Calculated properties

monoclinic HfO2 in P21/c, Lu on Hf's site next to Sc on Hf's site, charge -1, spin 1/2, about C1 symmetry / r²SCAN on HSE06 geometries (remark: this charge is never the stable one) / N↑ − N↓ summed over all Hf atoms -0.02 electrons / N↑ − N↓ summed over all Lu atoms 0.01 electrons / N↑ − N↓ summed over all O atoms 1.03 electrons / N↑ − N↓ summed over all Sc atoms -0.01 electrons